Calculated properties

Crystal, Symmetry, Theory, Average Grüneisen parameter at 300 K (r2SCAN), "αV BT (300 K, r²SCAN) [MPa/K]"
Li2Si2O5, Ccc2, "r²SCAN, quasi-harmonic to first order", 0.71, 1.63